Task: estimate the DD-PBE0 on HSE06 geometries result for an Al-on-Si substitution adjacent to interstitial Cu (Al(Si)–Cu(i)) in α-quartz silicon dioxide (charge +1, spin 1/2, about C1 symmetry, nucleus: Cu with 3 O at 1.86 to 1.99 Å, part of the defect and with the most spin) (remark: transition-metal guests' couplings missed their lab check; the orbital term is left out, and may be large).
Answer: b(⁶³Cu) in A∥ = a + 2b -290 MHz

Task: estimate the HSE result for a Cu-on-Ti substitution (Cu(Ti)) in anatase (titania) (charge -1, spin 1, about D2d symmetry, nucleus: Cu with 6 O at 1.96 to 1.99 Å, part of the defect and with the most spin) (remark: transition-metal guests' couplings missed their lab check; the orbital term is left out, and may be large).
Answer: b(⁶³Cu) in A∥ = a + 2b -9.03 MHz

Q: What does r2SCAN on HSE06 geometries give for Cu on Ga's site in beta-Ga2O3 [C2/m] (charge +1, spin 3/2, on the Ga site with 6 O at a mean 2.00 Å, about Cs symmetry, nucleus: Cu with 6 O at 1.94 to 2.03 Å, part of the defect and with the most spin) (remark: transition-metal guests' couplings missed their lab check; the orbital term is left out, and may be large)?
A: The b(⁶³Cu) in A∥ = a + 2b is -7.57 MHz.